crystal, case, theory, remark, result
amorphous gallium zinc oxide with an atomic Ga:Zn ratio of 5:1, "Ga atom (with a share of the trapped electrons; neighbours O at 1.84, 1.84 and 1.87 Å; nearest metal Ga at 2.39 Å; 1.76 Å from the defect) at an O vacancy with one H 2.2 Å away (charge -1; as H on metal; the missing O was bonded to 2 Ga and 1 Zn; the metals nearest to the vacant site are Ga at 1.6 Å, Ga at 1.7 Å, Zn at 2.4 Å, Ga at 3.0 Å and Ga at 3.1 Å)", DFT (r2SCAN), "not checked against measurements; a learned potential made the glass; metals trap two of the electrons; without the cell's charged background, about 0.2 eV higher per unit of positive charge; with the core hole its sign may differ", initial-state Ga 1s binding-energy shift (relative to its element's mean in the defect-free film) -0.30 eV; initial-state Ga 1s binding-energy shift (relative to the same atom without the defect) 0.03 eV
P6₃mc phase of ZnO with 1.39% of its zinc atoms replaced by tantalum (5.9×10²⁰ cm⁻³), "neutral dopants in a periodic supercell, lattice constants fixed at the undoped r2SCAN values, 3m site symmetry, without SOC", LAK on r²SCAN geometries, "not checked against measurements; another form is close in energy, and other methods may prefer it; one dopant per cell can't show mixed charge states", number of free electrons per dopant 1
bare Cu(100), "C atom (in C2H5Zn; bonded to 2 H, C and Zn) of the adsorbed product of the step ZnEt2 → ZnEt* + Et*, coverage 0.99 per nm²", PBEsol ΔSCF on r²SCAN+rVV10 geometries, "its lab check passed, but had no case like this; the product may have lower forms", "core-level C 1s binding energy (from the Fermi level, calibrated to one measured line) 283.28 eV"
"bare WC(0001), ending in W", "ordered monolayer of the carboxylic acid C5H10O2 (R-COOH → RCOO* + ½ H2, R = butyl)", optB88-vdW on rev-vdW-DF2 geometries, "this kind of calculation missed its lab check; at one density or more, a carboxylate has bent over, and binds through its carbon too", "packing density with the lowest energy per molecule (out of 3.9, 4.55 and 5.47) 5.47 molecules/nm²"
diamond (carbon), "Mg substitutional paired with a S substitutional, charge +1, spin 1/2, about C3v symmetry, nucleus: C with 4 C at 1.50 to 1.60 Å and 1 Mg at 1.95 Å, 1.59 Å from the atom with the most spin, mean of 3 alike", DD-PBE0 on HSE06 geometries, -, isotropic ¹³C hyperfine coupling a -2.28 MHz; axial ¹³C hyperfine coupling b (A∥ = a + 2b) 2.93 MHz; net spin on the atom (in its Voronoi cell) 0.019 electrons
reaction Al(C₂H₅)₃* → Al(C₂H₅)₂* + C₂H₅* on Al/Ir-terminated IrAl(110) precovered with 3.9 C₂H₅ per nm², simulation cell of 1.02 nm² in the surface plane, rev-vdW-DF2, -, Al-C distance in the transition state (breaking bond) 2.16 Å; magnitude of the transition state's imaginary frequency (rigid slab) 91 cm-1; net Bader charge on the adsorbate in the transition state 0.16 e; zero-point correction to the forward barrier 0.05 eV
β-Si3N4(0001) with 6.0 OH and 6.0 NH per nm², "C atom (bonded to 3 H and Al; one of 3 alike) of intact adsorbed AlMe3, coverage 0.67 per nm²", r²SCAN ΔSCF on r²SCAN+rVV10 geometries, "its lab check passed, but had no case like this; the surface is metastable, as it has a lower form", "core-level C 1s binding energy (from the vacuum level of the adsorbate-free surface, calibrated to one measured line) 288.48 eV"
magnesium oxide (MgO), "Mnᵢ diffusion, path: the lowest for long-range travel, charge +2", DFT (PBEsol), not checked against measurements, migration barrier 0.72 eV